Crystal & Symmetry & System & Theory & Remark & Mean electron effective mass [m_e] \\
\hline
Ba$_3$Bi$_2$SSr & Immm & - & r2SCAN & - & 0.28 \\
Rb3Ag3As2 & R-3m & - & r2SCAN & - & 0.34 \\
Cs3KRb2S6 & Imm2 & - & PBEsol+D3(BJ) & - & 0.78 \\
Na4TlI5 & Immm & - & MS-B86bl & doubtful & 0.38 \\
PtS$_6$Sn$_2$ & C2/m & - & HSE06+D3 & - & 0.45 \\
AlGeTe$_3$ & P$\bar{3}$1m & two-dimensional structure, 1-layer & HSE06+D3 & doubtful & 0.30 \\
As$_4$CaP$_2$Sr$_5$ & Amm2 & - & r2SCAN & - & 0.22 \\
K2SiH6 & P-3m1 & - & r²SCAN+D4 & - & 0.45 \\
platinum dinitride & Pa$\bar{3}$ & - & r2SCAN & - & 0.60 \\
InLaPo$_2$ & Amm2 & - & r2SCAN & doubtful: the gap is so narrow that the bands may be inverted & 0.13 \\
H$_6$HfK$_2$ & P$\bar{6}$2m & - & PBEsol & - & 1.28 \\
AgAlLiScSe$_4$ & I$\bar{4}$ & - & vdW-DF-cx & - & 0.89 \\